formula & case & theory & remark & ⁷¹Ga quadrupole coupling constant (C_Q) [MHz] & EFG tensor asymmetry \\
\hline
reduced-density amorphous InGaZnO$_{4}$ (ρ = 5.53 g cm⁻³) & Ga atom (bonded to 4 O; 3.70 Å from the defect) at an O vacancy holding one H (charge -1; as H on metal; the missing O was bonded to 2 In and 1 Zn; nearest metals Zn at 1.7 Å, In at 1.7 Å, In at 2.3 Å, Zn at 3.2 Å and In at 3.3 Å) & DFT-r2SCAN & such values missed their lab check; a learned potential made the glass; metals trap two of the electrons, and in HSE06 such forms are almost never as stable as charge +1 & -17.6 & 0.87 \\